Calculated properties

Q: What does LAK on r2SCAN geometries give for Ge:Bi (Fd-3m, [Bi] = 3.4×10²⁰ cm⁻³, 0.781% of Ge sites) (periodic neutral impurities, r2SCAN lattice of the undoped host, spin-orbit coupling neglected, conduction band minimum taken at the L point) (remark: not checked against measurements)?
A: The Γ-valley energy relative to the conduction band minimum in the undoped host is 0.032 eV, the Γ-valley energy relative to the conduction band edge (doped minus undoped) is 0.007 eV, the energy of the Δ valley (0.81 of the way from Γ to X) above the conduction band minimum in the undoped host is 0.300 eV and the (E$_Δ$ − E$_c$)_doped − (E$_Δ$ − E$_c$)_undoped for the conduction valley at k = 0.81 ΓX is 0.003 eV.

Q: What does LAK on r2SCAN geometries give for Ge:B (Fd-3m, [B] = 8.1×10²⁰ cm⁻³, 1.85% of Ge sites) (periodic neutral impurities, r2SCAN lattice of the undoped host, spin-orbit coupling neglected, conduction band minimum taken at the L point) (remark: not checked against measurements)?
A: The Γ-valley energy relative to the conduction band minimum in the undoped host is 0.032 eV, the Γ-valley energy relative to the conduction band edge (doped minus undoped) is -0.014 eV, the energy of the Δ valley (0.81 of the way from Γ to X) above the conduction band minimum in the undoped host is 0.300 eV and the (E$_Δ$ − E$_c$)_doped − (E$_Δ$ − E$_c$)_undoped for the conduction valley at k = 0.81 ΓX is 0.011 eV.